{"formula": "4H-SiC", "sg": "P63mc", "case": "Ir on C's site, 4H polytype, quasi-cubic (k) C site, charge -1, Ir relaxed off the site", "xc": "r²SCAN + T-matrix", "remark": "not checked against measurements; the defect's scattering is probably a little low; a charged defect's resonance can depend on the cell's size", "lowest phonon scattering resonance frequency (sharp or broad) from phase-shift analysis [THz]": 3.4}